First-principles data

| compound | space group | case | theory | result |
|---|---|---|---|---|
| parkerite-type Bi2Pd3Se2 | - | spin-paired calculation | r2SCAN+rVV10 | shear modulus 14.1 GPa; Young's modulus 39.5 GPa |
| InSbTe3 | R3m | - | r2SCAN+rVV10 | bulk modulus 30 GPa |